β-trisilicon tetranitride, complex formed by a phosphorus-on-silicon substitution and an oxygen-on-nitrogen substitution, ground-state configuration in each charge state; HSE (remark: the pair may not be bound; not checked against measurements); (+2/0) CTL above the VBM: 1.81 eV; shift per unit pressure of the (+2/0) defect level measured from the valence band edge, E$_T$ − E$_V$: 10 meV/GPa; d[E$_C$ − ε(+2/0)]/dP: 4 meV/GPa
amorphous SiO$_2$ surface with an OH density of 4.1 nm⁻², Hf(NO3)4 adsorbed on a full inhibitor layer of bis(dimethylamino)dimethylsilane (bound by SiMe2(NMe2)2 + H* → SiC4H12N* + C2H7N; 2.1 per nm²), less one molecule per cell,, lateral cell area: 1.45 nm²; transition-state theory on optB88-vdW//r2SCAN+rVV10 (remark: not checked against measurements; one patch of a glass that a learned potential made; the reference layer relaxed to a lower form; the slab has a lower form; with estimated vibrations); Arrhenius desorption activation energy of the intact molecule at 250 °C: 0.99 eV; log10 of the molecular desorption rate constant in s⁻¹ at 150 °C: 5.9; log10 of the molecular desorption rate constant in s⁻¹ at 250 °C: 8.2; log10 of the molecular desorption rate constant in s⁻¹ at 350 °C: 9.7